Simulation summary

Cs1 Hg1 Rb1 Te1 [#216] was studied in rMS-RPBEl, where its electron effective mass equals 0.43 m₀. ordered KAl0.5Ga0.5Se2 [#82] was studied in LDA, where its electron effective mass equals 0.25 m₀. Cd2Hg2S3Te [Pc] was studied in r2SCAN, where its electron effective mass equals 0.07 m₀. S1 Sb1 Se2 Zn1 [#2] was studied in r²SCAN+D3(BJ), where its electron effective mass equals 0.14 m₀. Within PBEsol, Au1 Ga1 Zr1 [#216] is found to have an electron effective mass of 0.37 m₀. Within r²SCAN+D4, Ag2 Rb2 S4 Th1 [#12] is found to have an electron effective mass of 0.63 m₀. Al1 In2 P2 Sb1 [#8] was studied in mBJ, where its electron effective mass equals 0.13 m₀. Within v2-sregTM, Ag2 Ge1 S2 Te1 [#36] is found to have an electron effective mass of 0.13 m₀. Within r²SCAN+D3(BJ), Cl2 Hg3 Sb2 [#2] (remark: doubtful: the gap is so narrow that the bands may be inverted) is found to have an electron effective mass of 0.13 m₀. BaLa2O4 [Fd-3m] was studied in HSE06, where its electron effective mass equals 0.49 m₀. In4C2SSe [I-4] was studied in LDA, where its electron effective mass equals 0.06 m₀. O4 Y2 Zn1 [#63] was studied in PBEsol+U, where its electron effective mass equals 0.37 m₀. Within vdW-DF-cx, Ga2 Mg2 O5 [#160] is found to have an electron effective mass of 0.26 m₀. ordered Ba0.5Sr0.5S0.5Te0.5 [#160] was studied in HSE06, where its electron effective mass equals 0.40 m₀. Within r2SCAN, Ca2Sc2O5 [C2/m] is found to have an electron effective mass of 0.87 m₀. KHgInBr6 [P312] was studied in r2SCAN, where its electron effective mass equals 0.47 m₀. Within PBEsol+D3(BJ), Li2Ba2BiAs [P-6m2] is found to have an electron effective mass of 0.29 m₀. Within rSCAN, Cu2 Ge1 Mg1 Se4 [#121] is found to have an electron effective mass of 0.09 m₀. CaGeF6 [R-3m] was studied in vdW-DF2, where its electron effective mass equals 0.62 m₀. Ca1 Hf2 Mg1 O6 [#44] was studied in r2SCAN, where its electron effective mass equals 0.66 m₀. K2InBiI4Br2 [P1] was studied in PBEsol, where its electron effective mass equals 0.24 m₀. H5 Rb2 Y1 [#107] was studied in HISS, where its electron effective mass equals 1.67 m₀. Within MGGAC, ZnN6 [C2] (remark: doubtful) is found to have an electron effective mass of 1.43 m₀. Ag2 Ge1 S3 Se1 Sr1 [#1] was studied in HISS, where its electron effective mass equals 0.23 m₀. La6 Mo1 O12 [#148] was studied in LDA (remark: doubtful), where its electron effective mass equals 4.50 m₀. Be1 Cd1 S4 Zn2 [#111] was studied in GLLB-SC, where its electron effective mass equals 0.24 m₀. CaS3 [Aea2] was studied in WC, where its electron effective mass equals 0.62 m₀. H6 Ir1 Na1 Pb1 [#156] was studied in PBEsol, where its electron effective mass equals 0.64 m₀. Li1 Mg1 Rb1 S2 [#119] was studied in PBEsol, where its electron effective mass equals 0.28 m₀. Within r²SCAN+D3(BJ)-ATM, Sr2ZnO2Br2 [C2/m] is found to have an electron effective mass of 0.38 m₀. Ag1 Ge2 H6 Na1 [#6] was studied in TASK, where its electron effective mass equals 0.51 m₀. Ga1 H1 Rb1 Sb1 [#156] was studied in r2SCAN, where its electron effective mass equals 0.08 m₀.